At the transition-state theory on rev-vdW-DF2//r2SCAN+rVV10 level, the etch step (*Ge)GeCl3 → *GeCl + GeCl2(g) (GeCl2 leaving; once the site has reacted with 2 HCl) on Ge(111), with one H on each top Ge atom (1.25 nm² cell) (remark: r2SCAN+rVV10 missed its lab check on barriers) shows a barrier-crossing rate constant at 25 °C, expressed as log10(k/s⁻¹) of 2.4, a barrier-crossing rate constant at 250 °C, expressed as log10(k/s⁻¹) of 7.1 and a barrier-crossing rate constant at 600 °C, expressed as log10(k/s⁻¹) of 9.7. According to transition-state theory on rev-vdW-DF2//r2SCAN+rVV10, the reaction O-AlMe(OiPr)* + NH2 → O-Al(OiPr)(CH2)* + NH3 (hydrogen abstraction by a radical; following O-H* + AlMe2(OiPr) → O-AlMe(OiPr)* + CH4; the grafted Al is bonded to one O and one OH of the surface) on α-cristobalite SiO2(101) slab with 4.9 single Si–OH groups per square nanometer of surface (1.63 nm² cell) (remark: not checked against measurements; a higher saddle may lie on the way; a lower path may exist; depends by tenths of an eV on whether the radical is hydrogen-bonded; depends on whether the radical takes a hydrogen bond) has a log10(k_f/s⁻¹) at 300 °C starting from the adsorbed pre-reaction complex of 8.4 and a log10(k_f/s⁻¹) at 400 °C starting from the adsorbed pre-reaction complex of 9.2. According to transition-state theory on HSE06-D3(BJ)//r2SCAN+rVV10, the reaction Cl* + H* → HCl(g) (recombinative desorption) at two bonded surface atoms (In-Cl and Sb-H) on otherwise clean InSb(110) (1.80 nm² cell) (remark: r2SCAN+rVV10 missed its lab check on barriers) has a log10[k(300 °C)/s⁻¹] of 2.8, a log10[k(400 °C)/s⁻¹] of 4.3 and a log10[k(500 °C)/s⁻¹] of 5.4. According to transition-state theory on ωB97M-V//r2SCAN+rVV10, the etch step (*N)2(*NH)Si(NH2) + HI(g) → (*N)2(*NH)SiI + NH3(g) (HI replacing NH2) on (0001) surface of β-Si3N4 with 6.0 NH2 nm⁻² and 6.0 NH nm⁻² (1.50 nm² cell) (remark: r2SCAN+rVV10 missed its lab check on barriers; a higher saddle may lie on the way; the saddle covers only a later part of the step; the saddle may be that of another motion) has a log10 of the rate coefficient in s⁻¹ for crossing the activation barrier from the adsorbed state, 25 °C of -18.5, a log10 of the rate coefficient in s⁻¹ for crossing the activation barrier from the adsorbed state, 250 °C of -4.6 and a log10 of the rate coefficient in s⁻¹ for crossing the activation barrier from the adsorbed state, 600 °C of 2.9. At the transition-state theory on r2SCAN+rVV10 level, the etch step *AsH2 + *AsH → *As + AsH3(g) (AsH3 forming from AsH2 and a neighbouring AsH; once the site has reacted with 3 HBr) on bare In0.5Ga0.5As(110) slab (1.46 nm² cell) (remark: not checked against measurements; a higher saddle may lie on the way; the alloy is an ordered stand-in; the initial surface may have a lower form) shows a barrier-crossing rate constant at 25 °C, expressed as log10(k/s⁻¹) of -16.1, a barrier-crossing rate constant at 250 °C, expressed as log10(k/s⁻¹) of -3.3 and a barrier-crossing rate constant at 600 °C, expressed as log10(k/s⁻¹) of 3.6. At the transition-state theory on HSE06-D3(BJ)//r2SCAN+rVV10 level, the reaction Al(CH3)2* → AlCH3* + CH3* (decomposition of an adsorbed fragment; the group's CH3 moves to a surface Si atom that is three or more bonds from its site, and its Al atom bonds to a surface Si atom that is two bonds from its site) at the two atoms of one dimer (Si-Al(CH3)2 and Si-CH3) on otherwise unpassivated Si(001)-(2×1) (2.36 nm² cell) (remark: r2SCAN+rVV10 missed its lab check on barriers; a state with two lone dangling bonds may have a lower, spin-polarized form; the reference surface relaxed to a lower form) shows a log10[k(400 °C)/s⁻¹] of 10.3, a log10[k(600 °C)/s⁻¹] of 10.7, a log10[k(800 °C)/s⁻¹] of 11.0 and a log10[k(1000 °C)/s⁻¹] of 11.1. At the transition-state theory on r2SCAN+rVV10 level, the reaction Cl* + H* → HCl(g) (recombinative desorption) at two bonded surface atoms (Ga-Cl and P-H) on otherwise clean GaP(110) (1.25 nm² cell) (remark: this method missed its lab check on barriers; the products lie above the transition state) shows a lg(k/s⁻¹) for passage through the transition state at 400 °C of 2.5, a lg(k/s⁻¹) for passage through the transition state at 550 °C of 4.4 and a lg(k/s⁻¹) for passage through the transition state at 700 °C of 5.8. According to transition-state theory on HSE06-D3(BJ)//r2SCAN+rVV10, the reaction Ga(CH3)3(g) + H* → Ga(CH3)2* + CH4(g) (exchange with a surface group; the two bonds swap partners) at a surface Ge atom next to Ge on hydrogen-terminated Si(001)-2×1 surface (2.36 nm² cell) (remark: not checked against measurements) has a log10(k_f/s⁻¹) at 800 °C starting from the adsorbed pre-reaction complex of 7.6 and a log10(k_f/s⁻¹) at 1000 °C starting from the adsorbed pre-reaction complex of 8.3.